First-principles data

slab model of the monoclinic HfO2 (001) surface (P21/c, free-standing, 6 cation layers), 2×1 cell, bare, doped with 1 N for O and 1 F for O per 53 Å² cell, dopants in the second cation layer
functional: one-shot HSE06 on r2SCAN+rVV10 orbitals and geometries
remark: not checked against measurements
N substitution energy, HF and NH3 consumed and H2O produced: 1.834 eV per N